Computed values

gaseous CF3OCF3⁻ (doublet, in loosely held pieces, anion of: bis(trifluoromethyl) ether) was studied in ωB97X-D3(BJ), where its ZPE correction equals 0.768 eV.